| Formula | Space group | Theory | Result |
|---|---|---|---|
| PtNi | I4/mmm | r²SCAN | interband contribution to ε2 at 3 eV 11; interband contribution to ε2 at 5 eV 5.1 |
| CuNi4Fe5 | P-1 | r²SCAN | iron 3d density of states at the Fermi energy per eV per iron atom 0.66; nickel 3d density of states at the Fermi energy per eV per nickel atom 0.48; copper 3d density of states at the Fermi energy per eV per copper atom 0.17 |
| yttrium metaborate (YB3O6) | Pca2_1 | r2SCAN shifted to the HSE06 gap | direct-transition absorption onset at α = 1 × 10⁴ cm⁻¹ 7.39 eV; calculated optical absorption onset relative to Eg 0.17 eV; direct-transition absorption onset at α = 10 × 10⁴ cm⁻¹ 7.69 eV; 589 nm absorption coefficient due to k-conserving transitions 0.00 per μm; ideal solar cell efficiency for a 0.5 μm thick absorber with direct absorption only 0.0 % |
| ZnNiLa2C | P4/mmm | r²SCAN | formation energy -0.28 eV atom⁻¹ |
| InIr2Mg4Si | P-6m2 | r²SCAN | iridium 5d density of states at the Fermi energy per eV per iridium atom 0.65; indium 5s density of states at the Fermi energy per eV per indium atom 0.069; indium 5p density of states at the Fermi energy per eV per indium atom 0.98; silicon 3p density of states at the Fermi energy per eV per silicon atom 0.75 |
| Sn4In2Ca3 | C2/m | r²SCAN | free-carrier plasma frequency 2.21 eV; Fermi velocity vF (rms) 5.67 ×10⁵ m/s; interconnect figure of merit ρλ 61.4 ×10⁻¹⁶ Ω m²; lowest Drude plasma frequency 1.11 eV; largest intraband plasma frequency 3.08 eV; ρ × λ (best axis) 35.4 ×10⁻¹⁶ Ω m² |
| ordered Cs0.4Li0.6Br | C2/m | r2SCAN+rVV10 shifted to the HSE06 gap | principal refractive index at 589 nm (axis inclined 4° to c) 1.73; index of refraction for b-polarized light (589 nm) 1.73; refractive index at 589 nm nearly parallel to a* 1.74 |
| ZnCdLiF6 | P4_2nm | r²SCAN | Cd 4d orbital occupancy per atom 9.8; normalized first moment of the occupied Cd 4d projected density of states about EF -5.25 eV; Zn 3d orbital occupancy per atom 9.8; normalized first moment of the occupied Zn 3d projected density of states about EF -4.02 eV; F 2p orbital occupancy per atom 5.7; normalized first moment of the occupied F 2p projected density of states about EF -2.08 eV |
| CaCdO2 | P4/mmm | r²SCAN | V/N 13.3 Å³/atom |
| ZnPt6Ni | P4/mmm | r²SCAN | distance between the nearest nickel and platinum atoms 2.72 Å; smallest platinum–platinum separation d_min 2.72 Å; distance between the nearest platinum and zinc atoms 2.74 Å |
| La4Sb2AsS | P2/m | r2SCAN+rVV10 | V/N 31.0 Å³/atom |
| ZnPt2Zr2 | P4/mbm | r²SCAN | formation energy -0.92 eV atom⁻¹ |
| Pb5CuBr12 | C2/m | r2SCAN+U+rVV10 | formation energy -0.90 eV atom⁻¹ |
| apatite-type Os3Ba5O15Cl | - | r²SCAN | hole effective mass along c 21 mₑ |
| PuSn2F8 | C2/m | r2SCAN+rVV10 | magnetization M 0.36 μB per atom |
| Li2PaS3 | C2/m | r²SCAN | formation energy -1.73 eV atom⁻¹ |